orthorhombic Bi$_2$MoO$_6$ in Cmce / PBE / computed direct band gap: 0.364 eV